First-principles data

Si0.5Ge0.5(100)-(2×1), with one Cl on each dimer atom, etch step (*Ge)(*Si)GeCl2 + Cl(g) → (*Si)GeCl3 + *Ge• (Cl• breaking the Ge-Ge back bond; once the site has reacted with 1 Cl2), at a site where one Ge atom starts bonded to Cl at 2.18, Cl at 2.27, Si at 2.44, Ge at 2.53 Å, 1.22 nm² cell by transition-state theory on HSE06-D3(BJ)//r2SCAN+rVV10 (remark: this method missed its lab check on barriers; includes the strain of a crowded layer; one random arrangement of the alloy; semilocal DFT tends to lower or remove radicals' barriers; the saddle may be that of another motion) → log10 of the unimolecular rate constant in s⁻¹ at 25 °C, adsorbed state to transition state 9.3, log10 of the unimolecular rate constant in s⁻¹ at 250 °C, adsorbed state to transition state 10.5, log10 of the unimolecular rate constant in s⁻¹ at 600 °C, adsorbed state to transition state 11.1
bare germanium (001) wafer surface, 2×1 reconstructed, reaction BH3(g) → BH2* + H* (dissociative adsorption; BH2 goes to the Ge atom and H to the Sn atom) at neighbouring atoms of two dimers in one row (bare Ge and bare Sn), 2.56 nm² slab cell by transition-state theory on HSE06-D3(BJ)//r2SCAN+rVV10 (remark: r2SCAN+rVV10 missed its lab check on barriers) → log10 of the rate coefficient in s⁻¹ for crossing the barrier out of the adsorbed state at 300 °C 5.3, log10 of the rate coefficient in s⁻¹ for crossing the barrier out of the adsorbed state at 400 °C 6.5, log10 of the rate coefficient in s⁻¹ for crossing the barrier out of the adsorbed state at 500 °C 7.4
hydroxylated monoclinic HfO₂(-111), with 2.3 terminal OH and 2.3 bridging OH per nm², reaction O-H* + Si2H6 → O-SiH3* + SiH4 (first ligand exchange), periodic cell with a 1.31 nm² cross section by transition-state theory on HSE06-D3(BJ)//r2SCAN+rVV10 (remark: r2SCAN+rVV10 missed its lab check on barriers) → common logarithm of the rate coefficient in s⁻¹ for reaction from the adsorbed state at T = 300 °C 5.4, common logarithm of the rate coefficient in s⁻¹ for reaction from the adsorbed state at T = 400 °C 6.4
OH-terminated SiO₂(101) (α-cristobalite, single silanols, 4.9 OH nm⁻²), etch step (*O)3SiF + HCl(g) + H2O(g) → (*O)2SiClF + *OH + H2O(g) (HCl breaking the Si-O back bond, with H2O as the proton's relay), periodic slab with a lateral area of 1.63 nm² by transition-state theory on HSE06-D3(BJ)//r2SCAN+rVV10 with a CCSD(T) cluster correction (remark: r2SCAN+rVV10 missed its lab check on barriers; a higher saddle may lie on the way; a proton is already shared or passed in the adsorbed state; the products lie above the transition state; this method's largest rise lies between other states) → common logarithm of the rate coefficient in s⁻¹ for crossing the barrier from the adsorbed state at 25 °C -18.4, common logarithm of the rate coefficient in s⁻¹ for crossing the barrier from the adsorbed state at 250 °C -4.5
pristine Co(0001) surface, reaction Ti(NMe2)4 → Ti(NMe2)3* + NMe2* (dissociative adsorption), 0.84 nm² slab cell by transition-state theory on rev-vdW-DF2//r2SCAN+rVV10 (remark: r2SCAN+rVV10 missed its lab check on barriers; crowded by its periodic images) → log10 of the rate coefficient in s⁻¹ for crossing the barrier out of the adsorbed state at 100 °C 6.8, log10 of the rate coefficient in s⁻¹ for crossing the barrier out of the adsorbed state at 200 °C 8.1, log10 of the rate coefficient in s⁻¹ for crossing the barrier out of the adsorbed state at 300 °C 9.0, log10 of the rate coefficient in s⁻¹ for crossing the barrier out of the adsorbed state at 400 °C 9.6
otherwise H-saturated Ge(001)(2×1), reaction Br* + H* → HBr(g) (recombinative desorption) at facing atoms of two dimer rows (Ge-Br and Ge-H), 2.56 nm² slab cell by transition-state theory on rev-vdW-DF2//r2SCAN+rVV10 (remark: r2SCAN+rVV10 missed its lab check on barriers; a spin crossing wasn't calculated; the products lie above the transition state) → log10 of the rate constant in s⁻¹ at 300 °C -4.7, log10 of the rate constant in s⁻¹ at 400 °C -2.0, log10 of the rate constant in s⁻¹ at 500 °C 0.0
amorphous Si3N4 with 4.3 NH2 and 4.3 NH per nm², etch step (*N)2Si(OH)2 + H2O(g) + H2O(g) → (*N)Si(OH)3 + *NH + H2O(g) (H2O breaking the Si-N back bond, with a second H2O as the proton's relay; once the site has reacted with 1 H2O), at the Si that starts bonded to O at 1.65, O at 1.66, N at 1.74 and N at 1.74 Å, whose 1.74 Å bond breaks, 1.16 nm² cell by transition-state theory on RPBE//r2SCAN+rVV10 (remark: r2SCAN+rVV10 missed its lab check on barriers; its edge-sharing tetrahedra may be unusually reactive; one patch of a glass that a learned potential made; one site of one small amorphous model; the surface is metastable, as it has a lower form) → common logarithm of the rate coefficient in s⁻¹ for crossing the barrier from the adsorbed state at 25 °C -10.0
Si(100)-(2×1) with a monolayer of hydrogen (one H on every dimerized Si), reaction Si-H* + GaMe3 → Si-Me* + GaHMe2 (ligand's swap with surface hydrogen), periodic cell with a 1.18 nm² cross section by transition-state theory on HSE06-D3(BJ)//r2SCAN+rVV10 with a ωB97M-V cluster correction (remark: not checked against measurements) → common logarithm of the rate coefficient in s⁻¹ for reaction from the adsorbed state at T = 300 °C 0.3, common logarithm of the rate coefficient in s⁻¹ for reaction from the adsorbed state at T = 400 °C 1.9